PBE run on Cs2Zn2B2As3PO16 (P1, no. 1) (remark: doubtful) finished: hole conductivity effective mass (directional harmonic mean) = 6.305 m₀
LDA run on Ge5STe4 (Cm), (010) surface, 6.2 Å film (remark: doubtful: it includes the strain energy of another functional's geometry) finished: specific surface energy = 0.50 J/m^2